Calculated properties

When GeTaY (P4/nmm) is calculated with hybrid DFT (HSE06) (remark: without LO-TO splitting), the highest phonon wavenumber at q = 0 (without LO–TO splitting) is 213 1/cm.
When C$_{3}$HfSiTa$_{2}$ (R3m) is calculated with SevenNet-l3i5 (machine-learned potential), the volume per atom is 12.1 Å³/atom.